Calculated properties

| Crystal | Space group | measured | Functional | Remark | Formation energy [eV per atom] |
|---|---|---|---|---|---|
| CrTi3C2N2 | P-6m2 | - | MACE-MPA-0 (machine-learned potential) | - | -0.7 |
| LiAgScAlSe4 | Ama2 | - | PBEsol | - | -0.9 |
| PdAg2CuIn2 | P3m1 | - | r2SCAN | - | -0.1 |
| chromium heminitride | P42/mnm | Cr2N (P-31m): formation enthalpy = -25.6 kcal/mol (298 K) | SevenNet-l3i5 (machine-learned potential) | - | -0.5 |
| CrRu2MoN4 | P3m1 | - | MACE-MPA-0 (machine-learned potential) | - | 0.1 |
| Ca2Pd2Sn3Ge | Cm | - | PBEsol | - | -0.7 |
| YCuS2 | P3m1 | - | OFR2 | doubtful: it includes the strain energy of another functional's geometry | -1.5 |
| WCu8 | I4/mmm | - | r2SCAN | - | 0.2 |